First-principles data

Formula  Space group  observed  Method  Formation energy [eV/atom]
CoNi7Si8  P-1  -  r²SCAN  -0.47
BiAsO4  I41/a  BiAsO4 (phase not stated): formation enthalpy -795.21 kJ/mol (298.15 K)  r²SCAN  -1.43
orthorhombic Ta2NiSe5  -  -  r2SCAN+rVV10  -0.83
BaIr4Al4  P4/mmm  -  r2SCAN+rVV10  -0.87